crystal & space group & functional & remark & result \\
\hline
In4NPBi2 & P3m1 & r²SCAN & doubtful: this method may have relaxed the cell to another structure than the given one & N(E) within ~0.2 eV of E$_F$ 0.243 states/eV per atom \\
B2 ZnZr & - & PBEsol & - & N(E) within ~0.2 eV of E$_F$ 0.280 states/eV per atom; average band velocity magnitude at E$_F$ 3.325 10⁵ m/s \\